{"formula": "Pmmn Cu3Al(100) with one adsorbed Cl atom per cell", "case": "92 Å² surface cell, with the a axis shorter than b", "xc": "r2SCAN + Boltzmann transport", "remark": "this method missed its lab check on pure metals", "diffuseness 1 - p of electron scattering (share of drift momentum lost, 0 if specular)": 0.329, "added resistivity times thickness per surface of a thick film (averaged over current directions) [μΩ cm nm]": 5.50, "added resistivity times thickness per surface of a thick film (current along [001]) [μΩ cm nm]": 4.65, "added resistivity times thickness per surface of a thick film (current along [010]) [μΩ cm nm]": 6.36, "diffuse-scattering cross-section per defect [Å²]": 20.6, "rise in resistivity times thickness over the clean surface's, scaled to one defect per nm² [μΩ cm nm]": 3.44}
{"formula": "CsCl-type IrAl(110) with one adsorbed C atom per cell", "case": "101 Å² surface cell", "xc": "PBEsol + SOC + Boltzmann transport", "remark": "the same calculation in r2SCAN missed its lab check on pure metals; a wider cell would probably scatter more", "diffuseness 1 - p of electron scattering (share of drift momentum lost, 0 if specular)": 0.272, "added resistivity times thickness per surface of a thick film (averaged over current directions) [μΩ cm nm]": 11.82, "added resistivity times thickness per surface of a thick film (current along [001]) [μΩ cm nm]": 7.24, "added resistivity times thickness per surface of a thick film (current along [1-10]) [μΩ cm nm]": 16.27, "diffuse-scattering cross-section per defect [Å²]": 8.1, "rise in resistivity times thickness over the clean surface's, scaled to one defect per nm² [μΩ cm nm]": 3.50}
{"formula": "Si-terminated fluorite-type CoSi2(111) with one H adatom per surface cell", "case": "(Co) subsurface layer 0.77 Å below the top layer as cut, in-plane cell area 147 Å²", "xc": "PBEsol + Boltzmann transport", "remark": "the same calculation in r2SCAN missed its lab check on pure metals", "diffuseness 1 - p of electron scattering (share of drift momentum lost, 0 if specular)": 0.384, "added resistivity times thickness per surface of a thick film [μΩ cm nm]": 7.14, "diffuse-scattering cross-section per defect [Å²]": 7.3, "rise in resistivity times thickness over the clean surface's, scaled to one defect per nm² [μΩ cm nm]": 1.36}
{"formula": "Si-terminated fluorite NiSi2(111) with one adsorbed S atom per cell", "case": "cut with its top layer 0.78 Å above the next (Ni) layer, 151 Å² surface cell", "xc": "PBEsol + Boltzmann transport", "remark": "the same calculation in r2SCAN missed its lab check on pure metals", "diffuseness 1 - p of electron scattering (share of drift momentum lost, 0 if specular)": 0.523, "added resistivity times thickness per surface of a thick film [μΩ cm nm]": 14.80, "diffuse-scattering cross-section per defect [Å²]": 3.7, "rise in resistivity times thickness over the clean surface's, scaled to one defect per nm² [μΩ cm nm]": 1.06}
{"formula": "bare, smooth C49-TiSi2 (110) facet ending in a silicon layer", "case": "terminated with the top layer 0.50 Å above the next ((Ti)) layer, (1×1) surface cell", "xc": "PBEsol + Boltzmann transport", "remark": "the same calculation in r2SCAN missed its lab check on pure metals; a lower electronic state was found but not used", "diffuseness 1 - p of electron scattering (share of drift momentum lost, 0 if specular)": 0.851, "added resistivity times thickness per surface of a thick film (averaged over current directions) [μΩ cm nm]": 46.36, "added resistivity times thickness per surface of a thick film (current along [001]) [μΩ cm nm]": 24.81, "added resistivity times thickness per surface of a thick film (current along [1-10]) [μΩ cm nm]": 67.91, "diffuseness 1 - p of electron scattering (share of drift momentum lost, 0 if specular) (before relaxation)": 0.844, "added resistivity times thickness per surface of a thick film (if it were fully diffuse) [μΩ cm nm]": 54.47}
{"formula": "fcc Cu(111) with one adsorbed Cu atom per cell", "case": "lateral cell area of 89 Å²", "xc": "r2SCAN + Boltzmann transport", "remark": "this method missed its lab check", "diffuseness 1 - p of electron scattering (share of drift momentum lost, 0 if specular)": 0.338, "added resistivity times thickness per surface of a thick film [μΩ cm nm]": 3.94, "diffuse-scattering cross-section per defect [Å²]": 12.3, "rise in resistivity times thickness over the clean surface's, scaled to one defect per nm² [μΩ cm nm]": 1.44}
{"formula": "annealed Cl adlayer on CsCl-type NiAl(110), randomly deposited, areal density 4.3 atoms/nm²", "case": "configurational average (2 samples), supercell area A = 93 Å²", "xc": "PBEsol + Boltzmann transport", "remark": "the same calculation in r2SCAN missed its lab check on pure metals", "diffuseness 1 - p of electron scattering (share of drift momentum lost, 0 if specular)": 0.629, "added resistivity times thickness per surface of a thick film (averaged over current directions) [μΩ cm nm]": 8.65, "added resistivity times thickness per surface of a thick film (current along [001]) [μΩ cm nm]": 7.06, "added resistivity times thickness per surface of a thick film (current along [1-10]) [μΩ cm nm]": 10.24}
{"formula": "Al-terminated Cmmm Al2Ti(001) with a flat, clean surface", "case": "primitive surface cell, with the a axis shorter than b", "xc": "PBEsol + Boltzmann transport", "remark": "the same calculation in r2SCAN missed its lab check on pure metals", "diffuseness 1 - p of electron scattering (share of drift momentum lost, 0 if specular)": 0.107, "added resistivity times thickness per surface of a thick film (averaged over current directions) [μΩ cm nm]": 2.90, "added resistivity times thickness per surface of a thick film (current along [100]) [μΩ cm nm]": 2.46, "added resistivity times thickness per surface of a thick film (current along [010]) [μΩ cm nm]": 3.34, "diffuseness 1 - p of electron scattering (share of drift momentum lost, 0 if specular) (before relaxation)": 0.091, "added resistivity times thickness per surface of a thick film (if it were fully diffuse) [μΩ cm nm]": 27.15}
{"formula": "θ-CuAl2(110) (Al-term.) + 1 F(ads) per cell", "case": "cut with its top layer 1.35 Å above the next (Al) layer, termination variant 1, 163 Å² surface cell", "xc": "PBEsol + Boltzmann transport", "remark": "the same calculation in r2SCAN missed its lab check on pure metals", "diffuseness 1 - p of electron scattering (share of drift momentum lost, 0 if specular)": 0.466, "added resistivity times thickness per surface of a thick film (averaged over current directions) [μΩ cm nm]": 5.82, "added resistivity times thickness per surface of a thick film (current along [001]) [μΩ cm nm]": 5.05, "added resistivity times thickness per surface of a thick film (current along [1-10]) [μΩ cm nm]": 6.60, "diffuse-scattering cross-section per defect [Å²]": 14.6, "rise in resistivity times thickness over the clean surface's, scaled to one defect per nm² [μΩ cm nm]": 1.83}
{"formula": "Ti adatom on hcp Ru(0001), one per simulation cell", "case": "lateral cell area of 101 Å²", "xc": "r2SCAN + Boltzmann transport", "remark": "this method missed its lab check", "diffuseness 1 - p of electron scattering (share of drift momentum lost, 0 if specular)": 0.435, "added resistivity times thickness per surface of a thick film [μΩ cm nm]": 3.11, "diffuse-scattering cross-section per defect [Å²]": 40.5, "rise in resistivity times thickness over the clean surface's, scaled to one defect per nm² [μΩ cm nm]": 2.90}
{"formula": "Al-terminated (100) surface of CsCl-type RuAl with one N adatom per supercell", "case": "lateral cell area of 142 Å²", "xc": "LAK + Boltzmann transport", "remark": "the same calculation in r2SCAN missed its lab check on pure metals; a wider cell would probably scatter more", "diffuseness 1 - p of electron scattering (share of drift momentum lost, 0 if specular)": 0.206, "added resistivity times thickness per surface of a thick film [μΩ cm nm]": 1.69, "diffuse-scattering cross-section per defect [Å²]": 27.2, "rise in resistivity times thickness over the clean surface's, scaled to one defect per nm² [μΩ cm nm]": 2.24}
{"formula": "fcc Al(111) with 8.1 C atoms per nm², deposited at random and annealed", "case": "mean of 2 samples, 111 Å² surface cell", "xc": "PBEsol + Boltzmann transport", "remark": "the same calculation in r2SCAN missed its lab check", "diffuseness 1 - p of electron scattering (share of drift momentum lost, 0 if specular)": 0.924, "added resistivity times thickness per surface of a thick film [μΩ cm nm]": 8.25}
{"formula": "Ti adatom on CsCl-type RhAl(110), one per surface cell", "case": "lateral cell area of 100 Å²", "xc": "PBEsol + Boltzmann transport", "remark": "the same calculation in r2SCAN missed its lab check on pure metals; a wider cell would probably scatter more", "diffuseness 1 - p of electron scattering (share of drift momentum lost, 0 if specular)": 0.344, "added resistivity times thickness per surface of a thick film (averaged over current directions) [μΩ cm nm]": 9.53, "added resistivity times thickness per surface of a thick film (current along [001]) [μΩ cm nm]": 13.21, "added resistivity times thickness per surface of a thick film (current along [1-10]) [μΩ cm nm]": 5.88, "diffuse-scattering cross-section per defect [Å²]": 24.3, "rise in resistivity times thickness over the clean surface's, scaled to one defect per nm² [μΩ cm nm]": 6.74}
{"formula": "fcc Ir(110) roughened by 0.5 monolayer of its own atoms on random lattice sites", "case": "mean of 2 samples, 125 Å² surface cell", "xc": "PBEsol + Boltzmann transport", "remark": "the same calculation in r2SCAN missed its lab check", "diffuseness 1 - p of electron scattering (share of drift momentum lost, 0 if specular)": 0.802, "added resistivity times thickness per surface of a thick film (averaged over current directions) [μΩ cm nm]": 5.57, "added resistivity times thickness per surface of a thick film (current along [1-10]) [μΩ cm nm]": 4.45, "added resistivity times thickness per surface of a thick film (current along [001]) [μΩ cm nm]": 6.70}
{"formula": "bcc Mo(110) with one adsorbed S atom per cell", "case": "112 Å² surface cell", "xc": "LAK + Boltzmann transport", "remark": "the same calculation in r2SCAN missed its lab check", "diffuseness 1 - p of electron scattering (share of drift momentum lost, 0 if specular)": 0.276, "added resistivity times thickness per surface of a thick film (averaged over current directions) [μΩ cm nm]": 3.01, "added resistivity times thickness per surface of a thick film (current along [001]) [μΩ cm nm]": 3.65, "added resistivity times thickness per surface of a thick film (current along [1-10]) [μΩ cm nm]": 2.36, "diffuse-scattering cross-section per defect [Å²]": 20.5, "rise in resistivity times thickness over the clean surface's, scaled to one defect per nm² [μΩ cm nm]": 2.24}
{"formula": "N adsorbed on fluorite-type PtAl2(110) (one atom per surface cell)", "case": "lateral cell area of 148 Å²", "xc": "PBEsol + Boltzmann transport", "remark": "the same calculation in r2SCAN missed its lab check on pure metals", "diffuseness 1 - p of electron scattering (share of drift momentum lost, 0 if specular)": 0.666, "added resistivity times thickness per surface of a thick film (averaged over current directions) [μΩ cm nm]": 9.65, "added resistivity times thickness per surface of a thick film (current along [1-10]) [μΩ cm nm]": 9.21, "added resistivity times thickness per surface of a thick film (current along [001]) [μΩ cm nm]": 10.09, "diffuse-scattering cross-section per defect [Å²]": 45.6, "rise in resistivity times thickness over the clean surface's, scaled to one defect per nm² [μΩ cm nm]": 6.61}
{"formula": "O adatom on Os2Al3-type Ru2Al3(110), one per surface cell", "case": "lateral cell area of 155 Å²", "xc": "r2SCAN + Boltzmann transport", "remark": "this method missed its lab check on pure metals", "diffuseness 1 - p of electron scattering (share of drift momentum lost, 0 if specular)": 0.748, "added resistivity times thickness per surface of a thick film (averaged over current directions) [μΩ cm nm]": 38.12, "added resistivity times thickness per surface of a thick film (current along [1-10]) [μΩ cm nm]": 24.43, "added resistivity times thickness per surface of a thick film (current along [001]) [μΩ cm nm]": 51.79, "diffuse-scattering cross-section per defect [Å²]": 51.2, "rise in resistivity times thickness over the clean surface's, scaled to one defect per nm² [μΩ cm nm]": 26.08}
{"formula": "Ni/Si-terminated L12 Ni3Si(100) with a flat, clean surface", "case": "p(1×1) cell", "xc": "LAK + Boltzmann transport", "remark": "the same calculation in r2SCAN missed its lab check on pure metals", "diffuseness 1 - p of electron scattering (share of drift momentum lost, 0 if specular)": 0.017, "added resistivity times thickness per surface of a thick film [μΩ cm nm]": 0.52, "diffuseness 1 - p of electron scattering (share of drift momentum lost, 0 if specular) (before relaxation)": 0.005, "added resistivity times thickness per surface of a thick film (if it were fully diffuse) [μΩ cm nm]": 30.33}
{"formula": "face-centred cubic rhodium (111) surface carrying one nitrogen adatom per surface cell", "case": "lateral cell area of 100 Å²", "xc": "LAK + Boltzmann transport", "remark": "the same calculation in r2SCAN missed its lab check", "diffuseness 1 - p of electron scattering (share of drift momentum lost, 0 if specular)": 0.818, "added resistivity times thickness per surface of a thick film [μΩ cm nm]": 4.23, "diffuse-scattering cross-section per defect [Å²]": 16.3, "rise in resistivity times thickness over the clean surface's, scaled to one defect per nm² [μΩ cm nm]": 0.85}
{"formula": "bcc W(100) roughened by a compact island of about half a monolayer of its own atoms", "case": "161 Å² surface cell", "xc": "LAK + Boltzmann transport", "remark": "the same calculation in r2SCAN missed its lab check; the bare face reconstructs in this cell", "diffuseness 1 - p of electron scattering (share of drift momentum lost, 0 if specular)": 0.854, "added resistivity times thickness per surface of a thick film [μΩ cm nm]": 19.57}
{"formula": "Si-terminated fluorite CoSi2(111) under a thin melt-quenched Al2O3 layer", "case": "layer areal density 51 atoms nm⁻², mean over 2 realizations, cleaved with the outermost plane 0.77 Å above the underlying (Co) plane, surface cell of 147 Å²", "xc": "LAK + Boltzmann transport", "remark": "the same calculation in r2SCAN missed its lab check on pure metals; a learned potential made the layer", "diffuseness 1 - p of electron scattering (share of drift momentum lost, 0 if specular)": 0.829, "added resistivity times thickness per surface of a thick film [μΩ cm nm]": 15.79}
{"formula": "bare, smooth C40-TaSi2 (10-11) facet ending in a silicon layer", "case": "terminated with the top layer 0.67 Å above the next ((Si)) layer, (1×1) surface cell", "xc": "PBEsol + Boltzmann transport", "remark": "the same calculation in r2SCAN missed its lab check on pure metals; a lower electronic state was found but not used", "diffuseness 1 - p of electron scattering (share of drift momentum lost, 0 if specular)": 0.500, "added resistivity times thickness per surface of a thick film (averaged over current directions) [μΩ cm nm]": 19.81, "added resistivity times thickness per surface of a thick film (current along [1-210]) [μΩ cm nm]": 15.04, "added resistivity times thickness per surface of a thick film (current along [10-1-2]) [μΩ cm nm]": 24.56, "diffuseness 1 - p of electron scattering (share of drift momentum lost, 0 if specular) (before relaxation)": 0.532, "added resistivity times thickness per surface of a thick film (if it were fully diffuse) [μΩ cm nm]": 39.60}
{"formula": "H adatom on CsCl-type OsAl(110), one per surface cell", "case": "lateral cell area of 102 Å²", "xc": "PBEsol + SOC + Boltzmann transport", "remark": "the same calculation in r2SCAN missed its lab check on pure metals; the bare face reconstructs in this cell", "diffuseness 1 - p of electron scattering (share of drift momentum lost, 0 if specular)": 0.555, "added resistivity times thickness per surface of a thick film (averaged over current directions) [μΩ cm nm]": 6.45, "added resistivity times thickness per surface of a thick film (current along [001]) [μΩ cm nm]": 4.21, "added resistivity times thickness per surface of a thick film (current along [1-10]) [μΩ cm nm]": 8.68, "diffuse-scattering cross-section per defect [Å²]": 8.3, "rise in resistivity times thickness over the clean surface's, scaled to one defect per nm² [μΩ cm nm]": 0.96}
{"formula": "MnP-type NiSi(010) under a thin melt-quenched Ta layer", "case": "layer of 26 atoms per nm², mean of 2 samples, 114 Å² surface cell", "xc": "LAK + Boltzmann transport", "remark": "the same calculation in r2SCAN missed its lab check on pure metals; a learned potential made the layer; so thin a layer can crystallize, which makes the result depend on the cell", "diffuseness 1 - p of electron scattering (share of drift momentum lost, 0 if specular)": 0.840, "added resistivity times thickness per surface of a thick film (averaged over current directions) [μΩ cm nm]": 18.27, "added resistivity times thickness per surface of a thick film (current along [100]) [μΩ cm nm]": 14.03, "added resistivity times thickness per surface of a thick film (current along [001]) [μΩ cm nm]": 22.52}
{"formula": "Si-terminated R-3m CaSi2(0001) with a flat, clean surface", "case": "cut with its top layer 0.95 Å above the next (Si) layer, primitive surface cell", "xc": "LAK + Boltzmann transport", "remark": "the same calculation in r2SCAN missed its lab check on pure metals", "diffuseness 1 - p of electron scattering (share of drift momentum lost, 0 if specular)": 0.061, "added resistivity times thickness per surface of a thick film [μΩ cm nm]": 2.50, "diffuseness 1 - p of electron scattering (share of drift momentum lost, 0 if specular) (before relaxation)": 0.061, "added resistivity times thickness per surface of a thick film (if it were fully diffuse) [μΩ cm nm]": 41.18}
{"formula": "thin melt-quenched TaN liner on CsCl-type IrAl(110)", "case": "43×10¹⁸ atoms/m² layer, arithmetic mean of 2 samples, lateral supercell area 101 Å²", "xc": "PBEsol + SOC + Boltzmann transport", "remark": "the same calculation in r2SCAN missed its lab check on pure metals; a learned potential made the layer; a wider cell would probably scatter more", "diffuseness 1 - p of electron scattering (share of drift momentum lost, 0 if specular)": 0.350, "added resistivity times thickness per surface of a thick film (averaged over current directions) [μΩ cm nm]": 15.17, "added resistivity times thickness per surface of a thick film (current along [001]) [μΩ cm nm]": 10.32, "added resistivity times thickness per surface of a thick film (current along [1-10]) [μΩ cm nm]": 19.88}
{"formula": "Al-terminated C2/m CuAl(001) with one adsorbed N atom per cell", "case": "cut with its top layer 0.22 Å above the next (Al) layer, termination variant 1, 146 Å² surface cell, cell with β = 125°", "xc": "PBEsol + Boltzmann transport", "remark": "the same calculation in r2SCAN missed its lab check on pure metals; the bare face reconstructs in this cell", "diffuseness 1 - p of electron scattering (share of drift momentum lost, 0 if specular)": 0.739, "added resistivity times thickness per surface of a thick film (averaged over current directions) [μΩ cm nm]": 17.13, "added resistivity times thickness per surface of a thick film (current along [010]) [μΩ cm nm]": 11.87, "added resistivity times thickness per surface of a thick film (current along [100]) [μΩ cm nm]": 22.35, "diffuse-scattering cross-section per defect [Å²]": 26.4, "rise in resistivity times thickness over the clean surface's, scaled to one defect per nm² [μΩ cm nm]": 6.11}
{"formula": "CsCl-type RuAl(110) under a thin melt-quenched Al2O3 layer", "case": "layer of 50 atoms per nm², mean of 2 samples, 101 Å² surface cell", "xc": "PBEsol + Boltzmann transport", "remark": "the same calculation in r2SCAN missed its lab check on pure metals; a learned potential made the layer", "diffuseness 1 - p of electron scattering (share of drift momentum lost, 0 if specular)": 0.665, "added resistivity times thickness per surface of a thick film (averaged over current directions) [μΩ cm nm]": 7.22, "added resistivity times thickness per surface of a thick film (current along [001]) [μΩ cm nm]": 3.69, "added resistivity times thickness per surface of a thick film (current along [1-10]) [μΩ cm nm]": 10.77}
{"formula": "MnP-type NiSi(010) roughened by a half-monolayer strip of its own atoms between two straight steps", "case": "step separation ~11.1 Å, 114 Å² surface supercell", "xc": "LAK + Boltzmann transport", "remark": "the same calculation in r2SCAN missed its lab check on pure metals; the bare face reconstructs in this cell", "diffuseness 1 - p of electron scattering (share of drift momentum lost, 0 if specular)": 0.696, "added resistivity times thickness per surface of a thick film (averaged over current directions) [μΩ cm nm]": 15.15, "added resistivity times thickness per surface of a thick film (current along [100], parallel to the steps) [μΩ cm nm]": 8.37, "added resistivity times thickness per surface of a thick film (current along [001], across the steps) [μΩ cm nm]": 22.01}
{"formula": "face-centered cubic Rh(100) coated with a thin melt-quenched SiC film", "case": "43×10¹⁸ atoms/m² layer, arithmetic mean of 2 samples, lateral supercell area 116 Å²", "xc": "PBEsol + Boltzmann transport", "remark": "the same calculation in r2SCAN missed its lab check; a learned potential made the layer", "diffuseness 1 - p of electron scattering (share of drift momentum lost, 0 if specular)": 0.613, "added resistivity times thickness per surface of a thick film [μΩ cm nm]": 4.11}
{"formula": "D019 Al3Y(0001) roughened by a half-monolayer strip of its own atoms between two straight steps", "case": "step separation ~10.9 Å, 137 Å² surface supercell", "xc": "LAK + Boltzmann transport", "remark": "the same calculation in r2SCAN missed its lab check on pure metals", "diffuseness 1 - p of electron scattering (share of drift momentum lost, 0 if specular)": 0.590, "added resistivity times thickness per surface of a thick film (averaged over current directions) [μΩ cm nm]": 33.81, "added resistivity times thickness per surface of a thick film (current along [11-20], parallel to the steps) [μΩ cm nm]": 32.34, "added resistivity times thickness per surface of a thick film (current along [1-100], across the steps) [μΩ cm nm]": 35.19}
{"formula": "Al-terminated CsCl-type NiAl(111) under a thin melt-quenched Al2O3 layer", "case": "layer of 51 atoms per nm², mean of 2 samples, 128 Å² surface cell", "xc": "r2SCAN + Boltzmann transport", "remark": "this method missed its lab check on pure metals; a learned potential made the layer", "diffuseness 1 - p of electron scattering (share of drift momentum lost, 0 if specular)": 0.818, "added resistivity times thickness per surface of a thick film [μΩ cm nm]": 12.91}